Relaxed structures from a DFT study of the reaction MoF6* → MoF5* + F* on Si-terminated tetragonal MoSi2(112) precovered with 14.5 F per nm²

They can include metastable forms and reference structures, such as a clean host or a free molecule. Learned potentials proposed many of the starting structures, and made any amorphous part.

A slab (F18Mo24Si60), relaxed in rev-vdW-DF2 with the first 48 atoms held:
102
Lattice="12.8556 0 0 -3.222 9.6417 0 0 0 27.5" pbc="T T F"
Si 3.178 3.18 6
Si 9.606 3.18 6
Si -0.039 6.394 6
Si 6.389 6.394 6
Si 3.172 9.608 6
Si 9.6 9.608 6
Si 5.609 2.397 6.673
Si 12.036 2.397 6.673
Si 2.392 5.611 6.673
Si 8.82 5.611 6.673
Si -0.825 8.825 6.673
Si 5.603 8.825 6.673
Mo 1.581 1.583 7.321
Mo 8.009 1.583 7.321
Mo 4.793 4.797 7.321
Mo 11.22 4.797 7.321
Mo 1.576 8.011 7.321
Mo 8.004 8.011 7.321
Si 3.982 0.769 7.968
Si 10.41 0.769 7.968
Si 0.765 3.983 7.968
Si 7.193 3.983 7.968
Si 3.977 7.197 7.968
Si 10.404 7.197 7.968
Si 3.196 3.199 8.641
Si 9.624 3.199 8.641
Si -0.02 6.413 8.641
Si 6.407 6.413 8.641
Si 3.191 9.627 8.641
Si 9.619 9.627 8.641
Mo 5.597 2.385 9.289
Mo 12.024 2.385 9.289
Mo 2.38 5.599 9.289
Mo 8.808 5.599 9.289
Mo -0.836 8.813 9.289
Mo 5.591 8.813 9.289
Si 1.57 1.571 9.937
Si 7.997 1.571 9.937
Si 4.781 4.785 9.937
Si 11.209 4.785 9.937
Si 1.564 7.999 9.937
Si 7.992 7.999 9.937
Si 4 0.787 10.609
Si 10.428 0.787 10.609
Si 0.784 4.001 10.609
Si 7.212 4.001 10.609
Si 3.995 7.215 10.609
Si 10.423 7.215 10.609
Mo 3.175 3.179 11.212
Mo 9.616 3.182 11.23
Mo 6.379 6.383 11.228
Mo 3.166 9.6 11.22
Mo -0.029 6.404 11.254
Mo 9.614 9.627 11.287
Si 2.387 5.593 11.871
Si 5.613 2.306 12.039
Si 11.994 2.418 12.005
Si 8.76 5.535 11.959
Si -0.845 8.814 11.989
Si 5.535 8.8 12.036
Si 7.941 7.979 12.445
Si 1.631 1.624 12.518
Si 8.046 1.612 12.481
Si -1.584 4.834 12.521
Si 1.576 8.011 12.502
Si 4.803 4.764 12.581
Mo 0.814 4.018 13.129
Mo 10.374 7.177 13.142
Mo 10.474 0.836 13.225
Mo 7.229 4.004 13.212
Mo 3.982 7.189 13.208
Mo 4.021 0.794 13.266
Si 3.13 3.151 13.72
Si 0.088 6.328 13.808
Si 9.375 9.269 13.802
Si 9.175 2.791 14.328
Si 5.979 5.933 14.425
Si 2.686 5.48 14.518
Si 2.482 8.883 14.502
Si 8.96 5.547 14.584
F 10.282 4.052 14.94
F 7.091 7.097 14.958
Si -1.188 7.913 15.039
F 6.317 9.466 15.027
Si 11.837 1.823 15.068
F 6.203 2.951 15.101
F -0.092 3.206 15.07
Si 4.991 8.453 15.062
F -0.426 9.395 15.103
F 7.142 0.218 15.241
F 0.416 0.808 15.252
Si 4.887 1.999 15.429
F 8.703 2.345 15.808
F 5.529 5.363 15.871
F 1.953 8.326 15.924
F 2.445 5.407 16.102
F 3.831 2.988 16.175
F 8.843 5.671 16.182
F 11.365 1.759 16.581
F -1.342 7.612 16.592
F 5.018 8.045 16.596
F 5.355 1.197 16.726
